DFT results

crystal & case & method & remark & ω$_{harm}$ (lowest mode of the band) [cm^-1] & highest harmonic frequency in the band [cm^-1] \\
\hline
(001) face of silicon (2×1 structure, rest of the surface covered with H) & band of the bend of GeH bonded to Ge and two Si (2 modes per cell) at the reacting site after the step SiH3CH3(g) → SiH2CH3* + H* (at the two atoms of one dimer (bare Ge and bare Ge)), supercell cross-section 2.4 nm² & r2SCAN+rVV10 & the product may have lower forms & 559 & 571 \\